Computed values

When the (10-10) surface of eta-MgZn2 (P63/mmc) (4.5 Å film) is calculated with SevenNet-0 (machine-learned potential), the surface energy γ is 0.76 J/m².

When Ni (Fm-3m) is measured, the mean surface energy is 2.28 J/m² (solid-vapor surface). We ran MACE-MPA-0 (machine-learned potential) on the (111) face of nickel (Ni) (film thickness 5.9 Å) and found that its surface energy γ is 2.38 J/m².

When the (11-20) surface of TiNiSi4 (R-3m) (7.3 Å film) is calculated with PBEsol, the surface energy γ is 1.64 J/m².

We ran MACE-MPA-0 (machine-learned potential) on the (11-20) face of SrCd2PSb (P3m1, no. 156) (film thickness 6.8 Å) and found that its surface energy γ is 0.51 J/m².

We ran r2SCAN on the (100) face of In3AsSb2 (I-4m2, no. 119) (film thickness 4.5 Å) and found that its surface energy γ is 0.40 J/m².

When the (110) surface of HfTiN2 (P4/mmm) (6.6 Å film) is calculated with PBEsol, the surface energy γ is 1.59 J/m².

We ran r2SCAN on the (11-20) surface of Si2CGe (R3m) (6.8 Å film) (remark: doubtful: it includes the strain energy of another functional's geometry) and found that its surface energy γ is 0.61 J/m².

We ran PBE on the (110) face of rubidium auride (RbAu) (Pm-3m, no. 221) (film thickness 14.8 Å) and found that its surface energy γ is 0.15 J/m².

Measurements on Zr (α (hcp), P63/mmc) find a mean surface energy of 1.9 J/m². We ran EAM (force field) on the (0001) surface of α-Zr (P63/mmc) (12.9 Å film) and found that its surface energy γ is 1.53 J/m².

When the (100) face of TaWMo (I4mm, no. 107) (film thickness 7.9 Å) is calculated with r2SCAN+rVV10, the surface energy γ is 4.23 J/m².

When the (110) surface of rock-salt TiN (Fm-3m) (6.0 Å film) is calculated with WC (remark: doubtful: it includes the strain energy of another functional's geometry), the surface energy γ is 3.01 J/m².

When the (100) face of HfTi2 (C2/m, no. 12) (film thickness 21.2 Å) is calculated with r2SCAN (remark: doubtful: it includes the strain energy of another functional's geometry), the surface energy γ is 2.26 J/m².

We ran PET-OMat-S (machine-learned potential) on the (110) surface of α-SnS (Pnma) (3.8 Å film) and found that its surface energy γ is 0.20 J/m².

When the (100) face of ScGaO3 (C2/m, no. 12) (film thickness 18.8 Å) is calculated with MACE-MPA-0+D3(BJ) (machine-learned potential), the surface energy γ is 0.84 J/m².

When the (111) face of Rb2OsBr6 (Fm-3m, no. 225) (film thickness 6.0 Å) is calculated with PBEsol, the surface energy γ is 0.07 J/m².

When the (010) face of CuAl3 (R-3m, no. 166) (film thickness 4.2 Å) is calculated with EAM (force field), the surface energy γ is 1.23 J/m².

We ran SevenNet-l3i5 (machine-learned potential) on the (11-20) face of CdHgSTe (P3m1, no. 156) (film thickness 8.7 Å) and found that its surface energy γ is 0.06 J/m².

We ran PBEsol+D3 on the (100) face of BiCuSeO (P4/nmm, no. 129) (film thickness 7.9 Å) (remark: doubtful: it includes the strain energy of another functional's geometry) and found that its surface energy γ is 0.96 J/m².

When the (11-20) face of TiSnSe (P3m1, no. 156) (film thickness 8.4 Å) is calculated with LDA (remark: doubtful: it includes the strain energy of another functional's geometry), the surface energy γ is 1.12 J/m².

When the (110) face of Mn2ZnAl (P4/mmm, no. 123) (film thickness 7.7 Å) is calculated with LDA (remark: doubtful: it includes the strain energy of another functional's geometry), the surface energy γ is 2.18 J/m².

We ran LDA on the (0001) surface of Mo3TlTe3 (P63/m) (9.2 Å film) (remark: doubtful: it includes the strain energy of another functional's geometry) and found that its surface energy γ is 0.97 J/m².

We ran PBE on the (100) surface of GaAlP2 (P-4m2) (5.8 Å film) and found that its surface energy γ is 0.88 J/m².

When the (100) surface of Pt2GeSi (Pmma) (5.0 Å film) is calculated with PBE, the surface energy γ is 0.57 J/m².

We ran PBE+D3(BJ) on the (010) face of ordered Al0.75Ga0.25P (Cm, no. 8) (film thickness 9.6 Å) (remark: doubtful: it includes the strain energy of another functional's geometry) and found that its surface energy γ is 1.07 J/m².